Within r2SCAN+D3(BJ), AlIn4SbP4 (Imm2, #44) is found to have an energy of formation of -0.4 eV/atom.